First-principles data

crystal	symmetry	functional	remark	formation energy [eV/atom]
ordered Hf0.75Zr0.25N	Pmmm, #47	DFT-PBEsol	-	-1.89
YPt2Au3	Imm2, #44	MS1	doubtful: it includes the strain energy of another functional's geometry	-0.66